Calculated properties

At the PET-OMat-S (machine-learned potential) level, TiCr5In2 (P-4m2) shows a shear modulus (Hill average) of 47.53 GPa, a Young's modulus (Hill average) of 123.9 GPa, an elastic constant C11 of 213.1 GPa, an elastic constant C12 of 30.12 GPa, an elastic constant C13 of 64.87 GPa and an elastic constant C33 of 202.9 GPa.

According to MACE-MPA-0 (machine-learned potential), Ta5Hf3N8 (Amm2, orthorhombic) has a shear modulus (Hill average) of 161.4 GPa, a Young's modulus (Hill average) of 415.6 GPa, a Poisson's ratio (Hill average) of 0.288, a longitudinal speed of sound in a polycrystal of 6.077 km/s, a transverse speed of sound in a polycrystal of 3.317 km/s and an elastic Debye temperature of 495.5 K.

According to SevenNet-l3i5 (machine-learned potential), Ta2Sc4O11 (P-1, triclinic) has a shear modulus (Hill average) of 65.52 GPa, a Young's modulus (Hill average) of 173.8 GPa, a Poisson's ratio (Hill average) of 0.326, a longitudinal speed of sound in a polycrystal of 6.434 km/s, a transverse speed of sound in a polycrystal of 3.267 km/s and an elastic Debye temperature of 484.1 K.

According to r2SCAN, Sn2Cu (Fm-3m, cubic) (in the IrSn2 lattice) has a shear modulus (Hill average) of 13.34 GPa, a Young's modulus (Hill average) of 37.97 GPa, an elastic constant C11 of 128.1 GPa, an elastic constant C12 of 60.23 GPa, an elastic constant C44 of 6.28 GPa and a Poisson's ratio (Hill average) of 0.424.

At the PET-OMat-S (machine-learned potential) level, BiLaTe (P4/nmm, tetragonal) shows a shear modulus (Hill average) of 27.57 GPa, a Young's modulus (Hill average) of 69.58 GPa, an elastic constant C11 of 86.99 GPa, an elastic constant C12 of 47.64 GPa, an elastic constant C13 of 22.54 GPa and an elastic constant C33 of 82.97 GPa.

At the PET-MAD-S 1.6 (machine-learned potential) level, Hf4MoN4 (I4/m) shows a shear modulus (Hill average) of 118.5 GPa, a Young's modulus (Hill average) of 303.9 GPa, an elastic constant C11 of 394.3 GPa, an elastic constant C12 of 187.0 GPa, an elastic constant C13 of 96.37 GPa and an elastic constant C33 of 548.5 GPa.

At the MACE-MPA-0 (machine-learned potential) level, Ir2CoLa6Ba3 (P-31m, trigonal) shows a shear modulus (Hill average) of 10.58 GPa, a Young's modulus (Hill average) of 27.65 GPa, an elastic constant C11 of 48.28 GPa, an elastic constant C12 of 22.35 GPa, an elastic constant C13 of 13.53 GPa and an elastic constant C33 of 29.69 GPa.

According to SevenNet-0 (machine-learned potential), chalcopyrite TlCuTe2 has a shear modulus (Hill average) of 9.11 GPa, a Young's modulus (Hill average) of 25.66 GPa, an elastic constant C11 of 56.90 GPa, an elastic constant C12 of 44.75 GPa, an elastic constant C13 of 42.18 GPa and an elastic constant C33 of 51.61 GPa.